Computed values

PBEsol predicts that yttrium phosphide (space group Fm$\bar{3}$m) has a density of states within about 0.2 eV of the Fermi level of 0.114 states/eV per atom, a shear modulus (Hill average) of 61.98 GPa, a Young's modulus (Hill average) of 151.8 GPa, an elastic constant C11 of 220.9 GPa, an elastic constant C12 of 27.08 GPa and an elastic constant C44 of 45.59 GPa.

r2SCAN predicts that L12 lanthanum tristannide (remark: doubtful) has a density of states within about 0.2 eV of the Fermi level of 0.560 states/eV per atom and a mean Fermi velocity of 6.575 10⁵ m/s.

PBE gives VMoC (space group I$\bar{4}$m2) a density of states within about 0.2 eV of the Fermi level of 0.707 states/eV per atom.

LDA (VWN) predicts that LaRu$_2$ (space group P6/mmm) has a density of states within about 0.2 eV of the Fermi level of 1.153 states/eV per atom and a mean Fermi velocity of 3.154 10⁵ m/s.

rev-vdW-DF2 predicts that rock-salt TiC (space group Fm-3m) (+1.2% biaxial strain in the (001) plane) has a density of states within about 0.2 eV of the Fermi level of 0.152 states/eV per atom, a mean Fermi velocity of 5.577 10⁵ m/s, a Drude plasma energy (mean over directions) of 3.480 eV, a Drude plasma energy (in the basal plane) of 3.503 eV, a Drude plasma energy (along c) of 3.433 eV and a resistivity times mean free path, ρλ (mean over directions) of 24.87 10⁻¹⁶ Ω m².

WC predicts that WRu$_2$Al (space group Fm$\bar{3}$m) (remark: doubtful: the average over energy may be far from the value at the Fermi level itself, and can even change the other way) has a density of states within about 0.2 eV of the Fermi level of 1.153 states/eV per atom.

PBEsol gives WTaN$_2$ (space group P3m1) a density of states within about 0.2 eV of the Fermi level of 0.779 states/eV per atom, a mean Fermi velocity of 2.578 10⁵ m/s, a Drude plasma energy (mean over directions) of 4.148 eV, a Drude plasma energy (in the basal plane) of 4.378 eV, a Drude plasma energy (along c) of 3.644 eV and a resistivity times mean free path, ρλ (mean over directions) of 9.297 10⁻¹⁶ Ω m².

r2SCAN gives yttrium hexaboride (space group Pm$\bar{3}$m) ((001) in-plane biaxial strain of +3%) a density of states within about 0.2 eV of the Fermi level of 0.126 states/eV per atom, an energy relative to the unstrained cell of 25.75 meV/atom and a mean in-plane stress, positive in tension of 13.24 GPa.

PBE predicts that AlB2-type ScB2 (space group P6/mmm) has a density of states within about 0.2 eV of the Fermi level of 0.309 states/eV per atom and a mean Fermi velocity of 5.972 10⁵ m/s.

PBE predicts that Ta$_2$RuCu (space group P4mm) has a density of states within about 0.2 eV of the Fermi level of 0.479 states/eV per atom and a mean Fermi velocity of 3.951 10⁵ m/s.

LDA predicts that rock-salt SnAs (space group Fm-3m) has a density of states within about 0.2 eV of the Fermi level of 0.307 states/eV per atom and a mean Fermi velocity of 15.26 10⁵ m/s.

r2SCAN gives hexagonal nickel(II) sulfide (at 10 gigapascals) a density of states within about 0.2 eV of the Fermi level of 0.586 states/eV per atom, a mean Fermi velocity of 3.633 10⁵ m/s, a Drude plasma energy (mean over directions) of 4.602 eV, a Drude plasma energy (in the basal plane) of 3.918 eV, a Drude plasma energy (along c) of 5.731 eV and a resistivity times mean free path, ρλ (mean over directions) of 11.04 10⁻¹⁶ Ω m².